| crystal | space group | system | functional | remark | result |
|---|---|---|---|---|---|
| vanadium on W's site in free-standing monolayer 2H-WS2 | - | - | dielectric-dependent range-separated hybrid r2SCAN | depends on the cell's size; such values missed their lab check | (1+/0) thermodynamic transition level above the valence band edge 0.15 eV; (1+/0) thermodynamic transition level below the conduction band edge 2.77 eV; defect level ε(+1/0) with respect to the vacuum level -6.28 eV |
| an adatom of K on free-standing monolayer 1T-PtS2 | - | - | r2SCAN+rVV10 | such values missed their lab check | (1+/0) thermodynamic transition level above the valence band edge 1.62 eV; (1+/0) thermodynamic transition level below the conduction band edge 0.44 eV; defect level ε(+1/0) with respect to the vacuum level -5.06 eV; (0/1-) thermodynamic transition level above the valence band edge 2.43 eV; (0/1-) thermodynamic transition level below the conduction band edge -0.36 eV; defect level ε(0/-1) with respect to the vacuum level -4.25 eV |
| CaF2 | Fm-3m | Li on Ca's site | G₀W₀@r2SCAN + r2SCAN relaxation energies | the carriers may be the host's own; a charge may not be stable; the host's gap may be too narrow; the carriers probably lie mostly on the host's atoms; a doubtful quasiparticle; not converged with the cell's size; not checked against measurements | (1+/0) thermodynamic transition level above the valence band edge 1.01 eV |
| theta-Al2O3 | - | nitrogen–vacancy defect pair (N_O–V_Al), most stable configuration of each charge state | DD-r2SCAN | not checked against measurements | (1+/0) thermodynamic transition level above the valence band edge 3.34 eV; pressure coefficient of ε(+1/0) − EV 6 meV/GPa; pressure coefficient of EC − ε(+1/0) 39 meV/GPa |